When Fe2Sr2O5 (Pnma) is measured, the ordered moment is 4.5 μB (for Fe, 77 K). When brownmillerite Fe$_{2}$Sr$_{2}$O$_{5}$ [#57] is calculated with r2SCAN+U, the max. atomic moment is 3.90 μ_B, the magnetization is 0.00 T and the energy of the lowest non-ferromagnetic order relative to the ferromagnetic state is -238 meV per magnetic atom.

When SnNi$_{2}$O$_{5}$ [#164] is calculated with r2SCAN+U+rVV10 (remark: the magnetic order is undecided), the max. atomic moment is 1.32 μ_B, the magnetization is 0.26 T, the unsigned degree of spin polarisation at E$_{F}$ is 100 % and the energy of the lowest non-ferromagnetic order relative to the ferromagnetic state is 1 meV per magnetic atom.

We ran r2SCAN+U on Sc$_{4}$FeMn$_{3}$Cu$_{4}$Lu$_{4}$O$_{20}$ [#6] and found that its max. atomic moment is 3.84 μ_B, its magnetization is 0.00 T and its energy of the lowest non-ferromagnetic order relative to the ferromagnetic state is -107 meV per magnetic atom.

When AlCo$_{5}$Ca$_{3}$Si$_{6}$ [#25] is calculated with r²SCAN (remark: the magnetic order is undecided), the max. atomic moment is 0.24 μ_B, the magnetization is 0.01 T, the unsigned degree of spin polarisation at E$_{F}$ is 11 % and the energy of the lowest non-ferromagnetic order relative to the ferromagnetic state is 0.0 meV per magnetic atom.

We ran r²SCAN on Sr$_{2}$P [#166] (remark: the magnetic order is undecided) and found that its max. atomic moment is 0.07 μ_B, its magnetization is 0.07 T and its unsigned degree of spin polarisation at E$_{F}$ is 30 %.

When Al$_{2}$PdFe [#225] is calculated with r²SCAN, the max. atomic moment is 1.91 μ_B, the magnetization is 0.00 T, the unsigned degree of spin polarisation at E$_{F}$ is 0.00 % and the energy of the lowest non-ferromagnetic order relative to the ferromagnetic state is -111 meV per magnetic atom.

We ran r²SCAN on PdMnGe$_{2}$ [#157] (remark: the magnetic order is undecided) and found that its max. atomic moment is 4.11 μ_B, its magnetization is 0.63 T, its unsigned degree of spin polarisation at E$_{F}$ is 12 % and its energy of the lowest non-ferromagnetic order relative to the ferromagnetic state is 0.0 meV per magnetic atom.

When Ni$_{4}$MnMg$_{3}$ [#229] is calculated with r²SCAN, the max. atomic moment is 3.77 μ_B, the magnetization is 0.60 T, the unsigned degree of spin polarisation at E$_{F}$ is 4 % and the energy of the lowest non-ferromagnetic order relative to the ferromagnetic state is 49.7 meV per magnetic atom.

When Ir$_{3}$Cr$_{2}$Ti [#194] is calculated with r²SCAN, the max. atomic moment is 2.35 μ_B, the magnetization is 0.00 T, the unsigned degree of spin polarisation at E$_{F}$ is 0.00 % and the energy of the lowest non-ferromagnetic order relative to the ferromagnetic state is -149 meV per magnetic atom.

When Mn$_{2}$CoO$_{5}$ [#9] is calculated with r2SCAN+U, the max. atomic moment is 2.55 μ_B, the magnetization is 0.00 T and the energy of the lowest non-ferromagnetic order relative to the ferromagnetic state is -20.9 meV per magnetic atom.

In experiments on FeO(OH) (α (goethite), Pnma), the ordered moment is 4 μB (for Fe). In experiments on FeO(OH) (goethite, Pnma), the saturation magnetisation is 0.0025 T (weak moment from uncompensated spins at vacancies). We ran r2SCAN+U+rVV10 on gamma-iron(III) oxyhydroxide [#36] and found that its max. atomic moment is 3.97 μ_B, its magnetization is 0.00 T and its energy of the lowest non-ferromagnetic order relative to the ferromagnetic state is -106 meV per magnetic atom.

We ran r2SCAN+rVV10 on TiVCl4 [P2/c] (remark: the magnetic order is undecided) and found that its max. atomic moment is 2.40 μ_B, its magnetization is 0.09 T and its energy of the lowest non-ferromagnetic order relative to the ferromagnetic state is -73 meV per magnetic atom.

When TiSi$_{2}$ (titanium disilicide) [#139] is calculated with r²SCAN, the max. atomic moment is 0.27 μ_B, the magnetization is 0.00 T, the unsigned degree of spin polarisation at E$_{F}$ is 0.00 % and the energy of the lowest non-ferromagnetic order relative to the ferromagnetic state is -5.8 meV per magnetic atom.

We ran r²SCAN on CoTa$_{2}$HfB$_{3}$ [#63] and found that its max. atomic moment is 1.03 μ_B, its magnetization is 0.00 T, its unsigned degree of spin polarisation at E$_{F}$ is 0.00 % and its energy of the lowest non-ferromagnetic order relative to the ferromagnetic state is -6 meV per magnetic atom.

We ran r2SCAN+rVV10 on RuBiO$_{4}$ [#33] and found that its max. atomic moment is 1.34 μ_B, its magnetization is 0.00 T and its energy of the lowest non-ferromagnetic order relative to the ferromagnetic state is -181 meV per magnetic atom.

When FeMnGe [#62] is calculated with r²SCAN, the max. atomic moment is 3.37 μ_B, the magnetization is 1.58 T, the unsigned degree of spin polarisation at E$_{F}$ is 9 % and the energy of the lowest non-ferromagnetic order relative to the ferromagnetic state is 99.6 meV per magnetic atom.

We ran r²SCAN on NbCu$_{2}$O$_{4}$F [#5] and found that its max. atomic moment is 0.63 μ_B, its magnetization is 0.00 T and its energy of the lowest non-ferromagnetic order relative to the ferromagnetic state is -34 meV per magnetic atom.

When Ni7B [R-3] is calculated with r²SCAN, the max. atomic moment is 0.76 μ_B, the magnetization is 0.37 T and the unsigned degree of spin polarisation at E$_{F}$ is 67 %.

When Mn$_{2}$NdGeSi [#107] is calculated with r²SCAN (remark: 4f moments left out), the max. atomic moment is 3.54 μ_B, the magnetization is 0.00 T, the unsigned degree of spin polarisation at E$_{F}$ is 0.00 % and the energy of the lowest non-ferromagnetic order relative to the ferromagnetic state is -80 meV per magnetic atom.

We ran r2SCAN+rVV10 on Mg2Ti2Se5 [P21/m] (remark: the magnetic order is undecided) and found that its max. atomic moment is 0.92 μ_B, its magnetization is 0.12 T, its unsigned degree of spin polarisation at E$_{F}$ is 100 % and its energy of the lowest non-ferromagnetic order relative to the ferromagnetic state is 1 meV per magnetic atom.

We ran r²SCAN on RhFeYGe$_{2}$ [#129] and found that its max. atomic moment is 2.84 μ_B, its magnetization is 0.37 T, its unsigned degree of spin polarisation at E$_{F}$ is 21 % and its energy of the lowest non-ferromagnetic order relative to the ferromagnetic state is 9 meV per magnetic atom.

We ran r2SCAN+U on Lu2NiO5 [Pnma] and found that its max. atomic moment is 0.53 μ_B, its magnetization is 0.00 T, its unsigned degree of spin polarisation at E$_{F}$ is 97 % and its energy of the lowest non-ferromagnetic order relative to the ferromagnetic state is 6 meV per magnetic atom.

When MoV$_{2}$O$_{5}$ [#12] is calculated with r2SCAN+U (remark: the magnetic order is undecided), the max. atomic moment is 1.51 μ_B, the magnetization is 0.00 T, the unsigned degree of spin polarisation at E$_{F}$ is 0.00 % and the energy of the lowest non-ferromagnetic order relative to the ferromagnetic state is -5 meV per magnetic atom.

When GaMn$_{2}$Zn$_{2}$BiTe$_{4}$ [#31] is calculated with r2SCAN+rVV10, the max. atomic moment is 4.33 μ_B, the magnetization is 0.00 T and the energy of the lowest non-ferromagnetic order relative to the ferromagnetic state is -91 meV per magnetic atom.

We ran r2SCAN+U on TiSrO$_{2}$ [#129] and found that its max. atomic moment is 1.71 μ_B, its magnetization is 0.00 T, its unsigned degree of spin polarisation at E$_{F}$ is 0.00 % and its energy of the lowest non-ferromagnetic order relative to the ferromagnetic state is -108 meV per magnetic atom.

We ran r²SCAN on Zr9C [P-3m1] and found that its max. atomic moment is 0.10 μ_B, its magnetization is 0.00 T, its unsigned degree of spin polarisation at E$_{F}$ is 0.00 % and its energy of the lowest non-ferromagnetic order relative to the ferromagnetic state is -27 meV per magnetic atom.

When IrTiSrO$_{6}$ [#149] is calculated with r²SCAN (remark: the magnetic order is undecided), the max. atomic moment is 1.14 μ_B and the magnetization is 0.00 T.

We ran r²SCAN on VAl$_{2}$O$_{4}$ [#166] (remark: the magnetic order is undecided) and found that its max. atomic moment is 2.07 μ_B, its magnetization is 0.00 T and its unsigned degree of spin polarisation at E$_{F}$ is 0.00 %.

When CrFeTe$_{5}$ [#63] is calculated with r2SCAN+rVV10 (remark: the magnetic order is undecided), the max. atomic moment is 3.23 μ_B, the magnetization is 0.00 T, the unsigned degree of spin polarisation at E$_{F}$ is 0.00 % and the energy of the lowest non-ferromagnetic order relative to the ferromagnetic state is -4 meV per magnetic atom.

We ran r2SCAN+U on Fe$_{2}$NiLi$_{2}$O$_{5}$ [#12] and found that its max. atomic moment is 4.00 μ_B, its magnetization is 1.28 T and its energy of the lowest non-ferromagnetic order relative to the ferromagnetic state is -43 meV per magnetic atom.

When Mn$_{2}$Ti$_{4}$Sc [#139] is calculated with r²SCAN, the max. atomic moment is 3.40 μ_B, the magnetization is 0.00 T, the unsigned degree of spin polarisation at E$_{F}$ is 0.00 % and the energy of the lowest non-ferromagnetic order relative to the ferromagnetic state is -35 meV per magnetic atom.

When AlIrMn$_{2}$ [#6] is calculated with r²SCAN (remark: the magnetic order is undecided), the max. atomic moment is 3.62 μ_B, the magnetization is 0.00 T, the unsigned degree of spin polarisation at E$_{F}$ is 0.00 % and the energy of the lowest non-ferromagnetic order relative to the ferromagnetic state is -173 meV per magnetic atom.